Computed values

crystal  space group  theory  remark  total-energy difference E − E(ordered I4̄2d) [meV per atom]
orthorhombic AlAgTe₂  Pmn2₁  HSE06  doubtful: it includes the strain energy of another functional's geometry  85.17
Ga2SiSe  Pmm2  HSEsol  doubtful: it includes the strain energy of another functional's geometry  7.942